Computed values

MACE-MPA-0 (machine-learned potential) predicts that In3As2N (Cmc21) has an average volume per atom of 23.9 Å³ per atom.
BEEF-vdW predicts that HgSnZn2Te4 (I-4) has an average volume per atom of 36.3 Å³ per atom.
vdW-DF3-opt1 gives MoP2 (Cmc21) (+1% biaxial strain in the (100) plane) an average volume per atom of 14.9 Å³ per atom.
DFT (PBEsol) predicts that CrNi2Ag (P4/mmm) has an average volume per atom of 12.1 Å³ per atom.
PET-OMat-S+D3(BJ) (machine-learned potential) gives K2PdS2 (Immm) an average volume per atom of 23.5 Å³ per atom.
WC predicts that D022 NbAl3 (-1.5% strain applied along the [100] axis) has an average volume per atom of 15.6 Å³ per atom.
hybrid DFT (HSE06) gives BaPb2V6O18 (C2) an average volume per atom of 15.4 Å³ per atom.
PET-MAD-S 1.6 (machine-learned potential) gives Zr2AgCu (P4mm) an average volume per atom of 18.8 Å³ per atom.